DFT results

bond scission of adsorbed Ru(CH3)Cl3 that gives RuCl3* and CH3* on the Al-terminated (100) surface of RuAl by optB88-vdW//rev-vdW-DF2 (remark: the same calculation in rev-vdW-DF2 missed its lab check; further bonds break past the saddle) => activation barrier from the adsorbed reactant 1.04 eV
the Σ59 (7-13)[11-2] symmetric tilt grain boundary in diamond-cubic C by r²SCAN (remark: not checked against measurements) => grain boundary energy 4.537 J/m², excess volume per area 0.23 Å
TiI3* dissociation to TiI2* + I* on the Ti5Si3(0001) surface exposing both Si and Ti by harmonic transition-state theory on r2SCAN+rVV10//rev-vdW-DF2 (remark: the same calculation in rev-vdW-DF2 missed its lab check on barriers; run without spin, with rev-vdW-DF2's change with spin added; the program warned about an electronic state; the saddle is mainly another motion than the bond's breaking) => log10 of the backward rate constant in s⁻¹ (300 °C, per site at unit coverages) 7.0
pristine Co(0001), reaction [C6H17N2Si]* + CoCp2 → C5H5* + [C6H17N2Si]Co(C5H5)* (CoCp2 = bis(cyclopentadienyl)cobalt) at a full inhibitor layer of bis(dimethylamino)dimethylsilane (bound by SiMe2(NMe2)2 → SiC6H17N2* + ½ H2; 0.7 per nm²), 1.47 nm² cell, gas at 10 Pa by transition-state theory on optB88-vdW//r2SCAN+rVV10 (remark: not checked against measurements; the product can fall back, so it assumes a further step that takes 1 s; with estimated vibrations) => log10 of the net rate per site in s⁻¹, ignoring competing reactions (150 °C) -5.8, log10 of the net rate per site in s⁻¹, ignoring competing reactions (250 °C) -6.7, log10 of the net rate per site in s⁻¹, ignoring competing reactions (350 °C) -7.7
α-cristobalite SiO2(101) with 4.9 single silanols per nm², C atom (in C2H6InO3; bonded to 3 H and In) of the adsorbed product of the step O-InMe2* + O3 → O-InMe(OOOMe)* (earlier: InMe3 binds at O-H and loses Me as CH4), coverage 0.61 per nm² by PBEsol ΔSCF on r2SCAN+rVV10 geometries (remark: its lab check passed, but had no case like this; the product may have lower forms) => core-level C 1s binding energy (from the vacuum level of the adsorbate-free surface, calibrated to one measured line) 289.99 eV
step *Ru(acac)3 → *Ru(CH3C(O)CHC(CH2)O)(acac)2 + *H on the (10-11) facet of ruthenium, acac: acetylacetonate by r2SCAN+rVV10//rev-vdW-DF2 (remark: the same calculation in rev-vdW-DF2 missed its lab check; the barrier may be far too high, as the path may not begin at the reactant's lowest pose) => energy of the transition state relative to the gas-phase reactant -5.86 eV
cubic CoAl [Pm-3m, no. 221], shear displacement by [001] across the (110) plane, under 3% tensile strain along the plane's normal, counting the work against that constant stress by LDA on r2SCAN geometries (remark: not checked against measurements) => unstable stacking fault energy (relaxed only along the normal) 1674 mJ/m²
Cu in place of one Mo atom 2.5 Å below the Mo(111) surface by BEEF-vdW on rescaled rev-vdW-DF2 geometries (remark: the same calculation in rev-vdW-DF2 missed its lab check on pure metals) => substitution energy (Cu taken from solid Cu, Mo returned to solid Mo) 1.36 eV
AlCl2F adsorbed on Al/Rh-terminated RhAl(110) by rev-vdW-DF2 (remark: some starts fell apart, so it may be short-lived) => shortest bond from adsorbate Al to surface Rh 2.45 Å, shortest bond from adsorbate Al to surface Al 2.83 Å, shortest bond from adsorbate Cl to surface Rh 2.58 Å, shortest bond from adsorbate F to surface Al 1.90 Å, longest Al-Cl bond length within the adsorbate 2.27 Å, Al-F bond length within the adsorbate 1.82 Å
Ge in place of one Si atom in the top plane of the Ni/Si-terminated NiSi(111) surface, axes b < a < c by rev-vdW-DF2 (remark: this method missed its lab check on pure metals) => substitution energy (Ge taken from solid Ge, Si returned to solid Si) -0.16 eV, segregation energy (from the like site 4.9 Å deep, negative if this site is favored) -0.62 eV
OSG (SiCOH) with one methyl group per three Si atoms (modeled as Si30C10O55H30), one NH3 molecule, at one cell's bottleneck, in a ring of 10 Si and 10 O atoms, centred 0.9 Å from the nearest atom of the undisturbed glass, closest contact H to O 2.10 Å by r2SCAN on r2SCAN+rVV10 geometries (remark: not checked against measurements; the glass is a bond-switching model; a lower path may be missing) => barrier to permeation (highest point of the easiest path through the glass, relative to the free gas) 0.54 eV, barrier to diffusion (highest point of the easiest path through the glass, relative to the lowest site) 0.79 eV
F substituting for one Zr atom at a depth of 4.3 Å in Si-terminated ZrSi2(021), axes c < a < b, F relaxes off the site by BEEF-vdW on rescaled rev-vdW-DF2 geometries (remark: the same calculation in rev-vdW-DF2 missed its lab check on pure metals) => substitution energy (F taken from gaseous HF minus ½ H2, Zr returned to solid Zr) 4.94 eV, segregation energy (from the like site 4.6 Å deep, negative if this site is favored) 0.25 eV
amorphous In2O3, O atom (bonded to 4 In at 2.11 to 2.26 Å), defect-free, quenched sample 1 by r2SCAN with semicore states (remark: such values missed their lab check; a learned potential made the glass) => quadrupole coupling C_Q of ¹⁷O 1.70 MHz
C-doped InP (F-43m, 6.1×10²⁰ cm⁻³, 3.12% of In sites substituted), periodic array of neutral dopants, at the undoped r2SCAN+rVV10 lattice, site symmetry 3m, no spin-orbit coupling by LAK on r2SCAN geometries (remark: not checked against measurements; another form is close in energy, and other methods may prefer it) => calculated mean energy of the minority-spin impurity band in the gap (above the valence band edge) 1.37 eV, calculated bottom of the minority-spin impurity band in the gap (above the valence band edge) 1.18 eV, calculated top of the minority-spin impurity band in the gap (above the valence band edge) 1.42 eV, filling of the minority-spin impurity band in the gap 0.0 %, share on C of the minority-spin impurity band in the gap 28 %, share on C's neighbors of the minority-spin impurity band in the gap 15 %
Na adatom on free-standing O-doped 1H-WSe2 monolayer (one upper-face Se replaced by O), at the transition state for passing through by r2SCAN+rVV10 => shortest Na-W distance 2.59 Å, deformation energy of the sheet 5.94 eV
Σ3 (112) symmetric tilt grain boundary about the [1-10] axis in CsCl-type NiAl, with Mn substituting for Al, 2.49 solute atoms per nm² by GGA-PBEsol => magnetic moment of the Mn solute 3.21 μB